We ran r2SCAN+rVV10 on P21/m TaSe3(001) on Pna21 BiInO3(010) and found that its shortest distance across is 1.89 Å and its interface dipole is 1.59 eV.
We ran r2SCAN+rVV10 on TiAl(101) on a BaPdS₂(110) substrate and found that its shortest distance across is 2.33 Å and its interface dipole is 1.35 eV.
We ran r2SCAN+rVV10 on LaCuO₃(011̄2) on a VFeSb(110) substrate and found that its shortest distance across is 1.70 Å and its interface dipole is 2.34 eV.
When Ta(110) on a Bi₁₂SiO₂₀(110) substrate is calculated with r2SCAN+rVV10, the shortest distance across is 2.02 Å and the interface dipole is 0.498 eV.